DFT results

Crystal  Case  Theory  Remark  Result
an extra Ni atom in amorphous Si3N4  charge +1, mean over cells  r²SCAN  a learned potential made the glass; the guest binds to a flaw of the glass in some cells  Bader charge of Ni in the initial state of the migration 0.61 e; M_tot at the migration IS 1 μB; nearest-neighbour distance of Ni in the initial state of migration 1.96 Å; lattice strain energy of the amorphous network before the migration jump 0.85 eV
the gas-phase ion-pair formation e⁻ + n-Si4H10 → SiH3SiHSiH2SiH3⁺ + H⁻ + e⁻  parent molecule: tetrasilane  r²SCAN-D4//ωB97X-D3(BJ)  not checked against measurements  0 K thermochemical limit for the reaction 9.54 eV
gas-phase reaction Si(OCH3)3(CH2CH2CH3) + cyclo[OSiH2OSiH2OSiH2OSiH2] → Si(OCH3)2(CH2CH2CH3)(OSiH2OSiH2OSiH2OSiH2OCH3)  second reactant: a molecular model of a siloxane ring of four Si; surface modeled: silica  r²SCAN-D4//ωB97X-D3(BJ)  not checked against measurements  enthalpy change of the reaction at 298 K -36.6 kJ mol⁻¹
a-InGaZnO (In:Ga:Zn = 2:1:2)  O atom (bonded to 3 In at 2.09 to 2.23 Å), defect-free, melt-quenched sample 1  r²SCAN  such values missed their lab check; a learned potential made the glass  NQCC C_Q for ¹⁷O 5.18 MHz; asymmetry parameter η of the electric field gradient tensor 0.74